β-silicon nitride [P6$_3$/m], interstitial platinum atom, net spin 0 μB at charge +2 and 1 μB at charge +1 by DFT-r2SCAN (remark: the spin is unsure; a lower electronic state was found; such values missed their lab check) => relaxation energy (charge +2, from the geometry of charge +1) 0.85 eV, Huang Rhys factor (charge +2, from the geometry of charge +1) 14, effective phonon energy (charge +2, along the +2/+1 configuration coordinate) 52 meV, relaxation energy (charge +1, from the geometry of charge +2) 0.96 eV, Huang Rhys factor (charge +1, from the geometry of charge +2) 17, effective phonon energy (charge +1, along the +2/+1 configuration coordinate) 48 meV